{"formula": "OH-terminated α-cristobalite SiO2(101) bearing 4.9 single Si–OH groups per square nanometer", "case": "O atom (in C4H12NO3Si; bonded to O and Si) of the adsorbed product of the step O-SiH2(NHtBu)* + O3 → O-SiH(NHtBu)(OOOH)* (earlier: SiH2(NHtBu)2 binds at O-H and loses NHtBu as tBuNH2), areal coverage of 0.61 per square nanometer", "xc": "r²SCAN ΔSCF on r²SCAN+rVV10 geometries", "remark": "its lab check passed, but had no case like this; the product may have lower forms; less sure, as electrons probably drifted into a level that the hole pulls down", "O 1s binding energy (referenced to the vacuum level of the adsorbate-free surface, calibrated to one measured line) [eV]": 538.78, "EB(O 1s) − EB(substrate O 1s) [eV]": 0.81, "final-state (screening) contribution to the O 1s binding energy shift from the substrate line [eV]": -0.44}
{"formula": "bare (0001) surface of α-Al2O3", "case": "surface O atom (bonded to 3 Al, and to Co of the adsorbate; 0.1 Å below the adsorbate-free surface's top heavy atom) beside the adsorbed product of the step CCTBA → CO* + C11H10Co2O5* (CCTBA dissociates at its Co-C bond), areal coverage of 0.73 per square nanometer", "xc": "HSE06 ΔSCF on r²SCAN+rVV10 geometries", "remark": "its lab check passed, but had no case like this; the product may have lower forms", "O 1s binding energy (referenced to the vacuum level of the adsorbate-free surface, calibrated to one measured line) [eV]": 535.17, "EB(O 1s) − EB(substrate O 1s) [eV]": -0.06}
{"formula": "anatase TiO2(001) hydroxylated to 4.7 terminal OH groups/nm²", "case": "surface O atom (bonded to Ti, and to Ga of the adsorbate; accepting an H bond from O; 0.1 Å below the adsorbate-free surface's top heavy atom) beside the adsorbed product of the step O-H* + GaMe3 → O-GaMe2* + CH4, areal coverage of 0.78 per square nanometer", "xc": "PBEsol ΔSCF on r²SCAN+rVV10 geometries", "remark": "its lab check passed, but had no case like this; the real surface's full reconstruction is left out; the product may have lower forms", "O 1s binding energy (referenced to the vacuum level of the adsorbate-free surface, calibrated to one measured line) [eV]": 535.61, "EB(O 1s) − EB(substrate O 1s) [eV]": -0.08}
{"formula": "bare hexagonal La2O3(0001) surface", "case": "surface O atom (bonded to 4 La; 1.1 Å below the adsorbate-free surface's top heavy atom) beside reacted H2S (split into SH (on La) and H (on O)), areal coverage of 0.83 per square nanometer", "xc": "PBEsol ΔSCF on r²SCAN+rVV10 geometries", "remark": "its lab check passed, but had no case like this; other products may be lower; a little less sure, as it converged slowly", "O 1s binding energy (referenced to the vacuum level of the adsorbate-free surface, calibrated to one measured line) [eV]": 533.20}
{"formula": "hydroxylated monoclinic HfO2(-111), with 2.3 terminal OH and 2.3 bridging OH per nm²", "case": "surface O atom (bonded to H and Hf, and to W of the adsorbate; accepting an H bond from O, donating an H bond to O; 0.2 Å above the adsorbate-free surface's top heavy atom) beside reacted W(NtBu)2(NMe2)2 (turned into C12H31N4OW (with OH from the slab, on Hf and O)), coverage 0.57 per nm²", "xc": "r²SCAN ΔSCF on r²SCAN+rVV10 geometries", "remark": "its lab check passed, but had no case like this; other products may be lower", "O 1s binding energy (referenced to the vacuum level of the adsorbate-free surface, calibrated to one measured line) [eV]": 535.91, "EB(O 1s) − EB(substrate O 1s) [eV]": 0.71, "O 1s BE shift from the substrate line (initial-state part only) [eV]": 0.11, "final-state (screening) contribution to the O 1s binding energy shift from the substrate line [eV]": 0.60}
{"formula": "OH-terminated m-ZrO2(001) (7.5 bridging OH nm⁻²)", "case": "surface O atom (bonded to 2 Zr, and to Zr of the adsorbate; 0.6 Å below the adsorbate-free surface's top heavy atom; one of 2 alike) beside the adsorbed product of the step O-H* + Zr(NEtMe)4 → O-Zr(NEtMe)3* + HNEtMe, areal coverage of 0.93 per square nanometer", "xc": "PBEsol ΔSCF on r²SCAN+rVV10 geometries", "remark": "its lab check passed, but had no case like this; the product may have lower forms", "O 1s binding energy (referenced to the vacuum level of the adsorbate-free surface, calibrated to one measured line) [eV]": 534.77, "EB(O 1s) − EB(substrate O 1s) [eV]": -0.36}
{"formula": "hydroxylated wurtzite ZnO(0001) surface with 5.6 OH per nm² in bridge sites", "case": "surface O atom (bonded to H and 2 Zn; donating an H bond to O; 0.1 Å above the adsorbate-free surface's top heavy atom) beside the adsorbed product of the step O-In(NMe2)2* + H2O → O-In(NMe2)(OH)* + HNMe2 (earlier: In(NMe2)3 monomer binds at O-H and loses NMe2 as HNMe2), areal coverage of 0.92 per square nanometer", "xc": "HSE06 ΔSCF on r²SCAN+rVV10 geometries", "remark": "its lab check passed, but had no case like this; the slab has an unscreened polarization field; the slab's own field lowers the top's lines by roughly 0.2 eV against the substrate's; the product may have lower forms", "O 1s binding energy (referenced to the vacuum level of the adsorbate-free surface, calibrated to one measured line) [eV]": 533.32, "EB(O 1s) − EB(substrate O 1s) [eV]": 0.20}